When Mn$_{4}$PAs$_{3}$ in Pm, no. 6 (+3.6% strain along [001], no Poisson relaxation) is calculated with DFT-PBEsol, the magnetization M is 0.78 μ_B/atom.